formula, case, theory, remark, result
interstitial H near the interface of amorphous HfO2 on amorphous In3GaZn2O8, "7.0 Å into the amorphous In3GaZn2O8 from interface 2, bonded to 1 O at charge +1, bonded to 2 In at charge -1, Fermi level at the VBM of amorphous In3GaZn2O8, against H2 molecules", r²SCAN, one site in one model; not checked against measurements, E_f (q = +1) -2.02 eV
interstitial oxygen near the interface between Si4O5N2 and Si(001), "5.0 Å into the amorphous Si4O5N2 from interface 2, bonded to 1 N + 1 Si at charge 0, bonded to 2 Si at charge -2, Fermi level at the VBM of Si, against O2 molecules", r²SCAN, one site in one model; its depth differs with its charge; not checked against measurements, E_f (q = -2) 0.28 eV